Simulation summary

Sr₂ZrGeO₆ (R3̄) was studied in r²SCAN, of the electrons alone, at long wavelengths, where its refractive index equals 2.025 and its optical birefringence equals 0.008. Within r2SCAN, TlTaO₄ (P2/c) is found to have a D_calc of 9.68 g cm⁻³, a decomposition energy (negative if stable) of -27 meV per atom and an E_coh per atom of 5.72 eV atom⁻¹. Pd₃Pb₃Bi₄(0001) (R3̄) was studied in r²SCAN+rVV10, where its surface energy σ equals 0.64 J/m^2. Ag₃TaS₄(1 0 0) (P4̄3m) was studied in r2SCAN, where its surface energy σ equals 0.33 J/m^2.